First-principles data

[HSE06] O vacancy in a sandwich of amorphous Al2O3 between TiN(001) electrodes, 7.1 Å from the electrode's outer plane at interface 1, in the amorphous Al2O3, at a site bonded to 3 Al, 8.6×10¹³ per cm² (remark: one site in one model; includes a wider rearrangement of the stack; not checked against measurements): energy change for transferring the O from this site into the electrode in place of an inner N, which shifts towards or into the interface (negative when favourable) = 4.58 eV